Computed values

ZnO (P63mc) with V on 1.39% of the Zn sites (5.9×10²⁰ cm⁻³), periodic array of neutral dopants, at the undoped r2SCAN lattice, no spin-orbit coupling
functional: LAK on r2SCAN geometries
remark: not checked against measurements
computed average majority-spin in-gap impurity band energy relative to the VBM: 1.20 eV
computed low-energy edge of the spin-majority impurity band (IB) in the forbidden gap, measured from the VB top: 1.19 eV
computed height of the majority-spin in-gap dopant band top above the VB edge: 1.20 eV
electron filling of the in-gap majority-spin dopant band: 100 %
V contribution to the majority-spin impurity band in the band gap: 80 %
weight of the majority-spin in-gap impurity band on the neighbors of V: 13 %

4H-SiC (P63mc), Cl on C's site next to interstitial H, on the hexagonal site of C, net spin 1 μB at charge +1 and 0 μB at charge 0, in a metastable form at charge +1
functional: DFT-r2SCAN
remark: depends on the cell's size; such values missed their lab check
relaxation energy in charge state +1, from the equilibrium geometry of charge state 0: 0.42 eV
Huang–Rhys factor for lattice relaxation after the charge-state change 0 → +1, evaluated in charge state +1: 6.9
ħΩ (charge +1, +1/0 configuration coordinate): 54 meV
relaxation energy in charge state 0, from the equilibrium geometry of charge state +1: 0.29 eV
Huang–Rhys factor for lattice relaxation after the charge-state change +1 → 0, evaluated in charge state 0: 4.6
ħΩ (charge 0, +1/0 configuration coordinate): 52 meV

CH2OH adsorbed on Rh(111) precovered with 11.9 F per nm², 1.01 nm² cell
functional: RPBE//rev-vdW-DF2
remark: the same calculation in rev-vdW-DF2 missed its lab check on clean surfaces; includes a transfer of charge that depends on the cell, and is probably overstated
formation energy referenced to gas-phase CH4, H2O and H2: 0.61 eV

6-layer stack of BN in Ab Bc Ab Ca Ab Bc stacking, sites lettered from the bottom, anions in capitals
functional: HSE06 on r2SCAN+rVV10 geometries
remark: not checked against measurements
E_VBM relative to the top-surface vacuum level, at k = Γ + 0.98(K − Γ): -6.444 eV
layer 1 contribution to the VBM (layers counted from the bottom): 0.00 %
layer 2 contribution to the VBM (layers counted from the bottom): 0.00 %
layer 3 contribution to the VBM (layers counted from the bottom): 3 %
layer 4 contribution to the VBM (layers counted from the bottom): 93 %
layer 5 contribution to the VBM (layers counted from the bottom): 4 %

the reaction AlH3(N(CH3)3)* → AlH2(N(CH3)3)* + H* on Al-terminated RuAl(100) precovered with 1.9 chd per nm², 1.61 nm² cell, chd: 1,3-cyclohexadiene
functional: optB88-vdW//rev-vdW-DF2
remark: the same calculation in rev-vdW-DF2 missed its lab check on clean surfaces' barriers; the clean surface's cell may differ in width
difference in gas-referenced transition-state energy between the covered and clean surfaces (covered − clean): -0.37 eV

copper impurity at the CSL Σ9 (114)[1-10] symmetric tilt boundary in fcc iridium, substituting for Ir 0.5 Å from the boundary plane, one solute atom per 1.25 nm²
functional: DFT-r2SCAN
remark: this method missed its lab check
energy of the segregated solute minus that of the solute on a substitutional site in bulk Ir: -0.46 eV

HfSiO4 (hafnium silicate) (I4_1/amd), complex of a vacancy on the O sublattice and a La atom occupying a Hf lattice site, charge 0, spin 1/2, about Cs symmetry, nucleus: O with 1 Si at 1.64 Å and 2 Hf at 2.11 to 2.32 Å, 3.29 Å from the atom with the most spin, mean of 2 alike
functional: DD-PBE0 on HSE06 geometries
remark: this charge is never the stable one
¹⁷O isotropic hyperfine coupling constant: -4.77 MHz
anisotropic part b of the ¹⁷O hyperfine interaction (A∥ = a_iso + 2b): -1.83 MHz
spin density integrated over the atom's Voronoi cell: 0.021 electrons

amorphous ZrO2 on amorphous Al2O3, O atom (bonded to 1 Al at 1.86 Å and 2 Zr at 2.09 to 2.14 Å; 0.3 Å from the defect's centre; 0.1 Å into the amorphous ZrO2 from the interface) at an O vacancy (charge +2; 0.1 Å into the amorphous Al2O3 from the interface) in a stack
functional: PBEsol ΔSCF on HSE06 geometries
remark: atoms' shifts narrowly missed their lab check; one small model of the interface; includes a wider rearrangement of the stack; atoms move off their sites; the defect has rebonded away from its first site
O 1s chemical shift from the average binding energy in the bulk-like region of the amorphous ZrO2 in the absence of the defect: 0.88 eV
O 1s ΔBE (initial-state part, ref. mean BE inside a-ZrO2 without the defect): 0.57 eV
final-state contribution to the O 1s core-level shift relative to the mean line inside defect-free amorphous ZrO2: 0.31 eV

unpassivated, adsorbate-free Ge(001) surface, 2×1, reaction SiH2Cl2(g) → SiHCl2* + H* (dissociative adsorption; SiHCl2 goes to the B atom and H to the Ge atom) at the two atoms of one dimer (bare Ge and bare B), 2.56 nm² cell
functional: r2SCAN+rVV10
remark: not checked against measurements
reaction energy relative to the separated reactants, product at the best site found: -2.07 eV

non-passivated silicon(111)-(2×2) bearing adatoms and rest atoms, etch step CH2F2(g) → CH2F (on 1 Si) + F (on 1 Si) (CH2F2 breaking its C-F bond), 1.54 nm² cell
functional: rev-vdW-DF2//r2SCAN+rVV10
remark: not checked against measurements
intrinsic barrier from the adsorbed state: 0.75 eV
saddle-point energy relative to the separated reactants: 0.50 eV
backward reaction barrier: 3.54 eV
overall activation energy, taken as the largest climb from any state to a later one: 0.75 eV

the gas-phase protolysis Ti(CH3CH(CH3)O)4 + N2H4 → Ti(CH3CH(CH3)O)3(NH2NH) + CH3CH(CH3)OH
functional: transition-state theory with Eckart tunneling on PW6B95-D3(BJ)//ωB97X-D3(BJ)
remark: the same calculation in ωB97M-V missed its lab check on rates
log10 k_HPL at 100 °C (k in cm³/molecule/s): -21.5
log10 k_HPL at 200 °C (k in cm³/molecule/s): -20.2
log10 k_HPL at 300 °C (k in cm³/molecule/s): -19.3
log10 k_HPL at 400 °C (k in cm³/molecule/s): -18.7

Si–N bond scission by N(CH3)4⁺/OH⁻ in water for the Si(NH2)F2-N(SiH3)2 cluster model of silicon nitride, 3 further explicit waters, etchant at 1 mol/L, its parts already together, associative path
functional: ωB97M-V/C-PCM//B3LYP-D4
remark: this method missed its lab check
ΔG(TS4) vs. separated reactants (Si–N cleavage, 25 °C): -1.9 kJ mol⁻¹
Gibbs free energy change from the separated reactants to the product complex at 25 °C: -77.3 kJ mol⁻¹

interstitial H near the HfO2/In-terminated InAs(001) interface, 1.8 Å into the InAs from interface 1, the upper cation-terminated (001) face of InAs against HfO2, bonded to 1 O at charge +1, bonded to 1 In at charge -1
functional: TASK
remark: one site in one model; its depth differs with its charge; the same calculation in HSE06 missed its lab check
defect effective U parameter centered on charge state 0: -2.10 eV

gaseous Ni(OH)(dmamp), name: (1-dimethylamino-2-methyl-2-propoxo)(hydroxo)nickel
functional: binary-encounter-Bethe (BEB) theory on Hartree-Fock orbitals with an ωB97M-V threshold
remark: not checked against measurements; its ionization threshold is unsure
peak total electron-impact ionisation cross-section: 22.2 Å²
incident electron energy at maximum ionization cross section: 89 eV

Ni3Si (trinickel silicide) (Pm-3m), S interstitial migration
functional: DFT-r2SCAN
remark: not checked against measurements; the small cell strains the interstitial, raising its energy; the small cell strains the saddle, raising its energy; one hop wasn't confirmed by a DFT saddle, so a barrier may be higher
migration barrier for 3D diffusion without ZPE correction: 0.49 eV
ZPE-corrected migration barrier for 3D diffusion: 0.48 eV

In-Zn-O in the amorphous phase (In:Zn at. ratio 5:1), O atom (neighbours In at 2.06 Å (which has 5 O), In at 2.09 Å (4 O), In at 2.10 Å (5 O); 2.63 Å from the defect) at interstitial H (charge -1; as H on metal; nearest metals Zn at 1.8 Å, In at 2.0 Å, In at 3.3 Å, In at 3.3 Å and In at 3.4 Å)
functional: HSE06 on r2SCAN geometries
remark: such values missed their lab check; a learned potential made the glass; usually not the lowest form at this charge
electric quadrupole coupling constant C_Q of the O-17 nucleus: 4.76 MHz
electric-field-gradient (EFG) asymmetry η: 0.16

an extra Ag atom in amorphous SiO2 with one OH group to six Si, mean over cells' lowest sites
functional: HSE06 on r2SCAN geometries
remark: not checked against measurements; the glass is a bond-switching model; an electronic state is unsure; this method may prefer other sites; inside a band
transition level ε(2+/+) measured from the VBM: -0.42 eV

aqueous reaction in which HF breaks the Ge-Ge bond of the Ge model cluster Ge(GeH3)(OH)2-GeH3, 6 further explicit waters, etchant at 1 mol/L, associative path
functional: r2SCAN-D4/SMD//B3LYP-D4
remark: this method missed its lab check; in ωB97M-V/SMD it lies below a neighboring minimum, so is no barrier from that side
Gibbs energy ΔG of transition state 3 (hydrogen transfer step) with respect to infinitely separated reactants at 25 °C: 102.7 kJ mol⁻¹

N vacancy with added H and F near the interface of Si3N4 on the polar faces of GaN, 1.2 Å into the amorphous Si3N4 from interface 1, the Ga face, (0001), of GaN against Si3N4
functional: DFT-r2SCAN
remark: one site in one model; shallow levels aren't counted
charge state with minimum formation energy at the GaN VBM: 3 e
lowest-energy charge state with the Fermi level at the GaN CBM: 1 e

2H-aluminum nitride, Sb atom occupying a N lattice site, net spin 1 μB at charge +5 and 0 μB at charge +4, in a metastable form at charge +4
functional: HISS
remark: one charge is never the lowest (negative U); the spin is unsure; an unsure charge correction; such values missed their lab check
classical (Franck-Condon) emission energy for radiative electron capture at charge +5: 4.08 eV
vertical valence-band-to-defect transition energy, initial charge +5: 2.54 eV

Ga-Zn-O in the amorphous phase (Ga:Zn at. ratio 5:1), O atom (neighbours Ga at 1.80 Å (which has 4 O), Zn at 1.92 Å (4 O), Ga at 1.93 Å (5 O)), defect-free, quenched sample 6, 1 eV broadening, energy scale calibrated to ZnO's measured peak
functional: LAK with a full core hole on r2SCAN geometries
remark: such values missed their lab check; a learned potential made the glass
E_onset (O K-edge, σ = 0.25 Mb): 532.75 eV
O K-edge XAS centroid (528–548 eV): 538.97 eV
1st peak energy in O K-XANES (of 3 peaks): 534.7 eV
O K-edge XAS peak position (peak 2 of 3): 536.5 eV
energy of the 3rd of 3 peaks in the O K-edge XAS spectrum: 543.9 eV

atomic H on RuSi(110) (CsCl structure, Ru/Si termination) precovered with 6.2 N nm⁻², 0.97 nm² cell
functional: rev-vdW-DF2
remark: this method missed its lab check on clean surfaces; the surface itself rearranges
formation energy referenced to gas-phase H2: -0.14 eV
ΔΔE_ads vs. clean surface (positive = weaker binding): 0.08 eV

an N vacancy near the interface of Al2SiO5 on GaN(0001), 6.1 Å into the GaN from interface 2, the N face, (000-1), of GaN against Al2SiO5, at a site bonded to 4 Ga
functional: DFT-r2SCAN
remark: one site in one model; not converged with the cell's size; an unsure charge correction; the same calculation in HSE06 missed its lab check
Fermi level position above the GaN VBM where the stable charge state changes between +3 and +1: 0.32 eV

unsupported 16-cation-layer (011) slab cleaved from ferroelectric o-Hf0.5Zr0.5O2 (Pca21), polar axis c, Hf and Zr in alternate planes, bare
functional: r2SCAN+rVV10
remark: this method missed its lab check; it may have no barrier to the lower form; only metastable
Δd_13,14/d_bulk (cation layers counted from the positive-polarization face): -4.4 %
Δd_14,15/d_bulk (cation layers counted from the positive-polarization face): 10.2 %
Δd_15,16/d_bulk (cation layers counted from the positive-polarization face): -16.1 %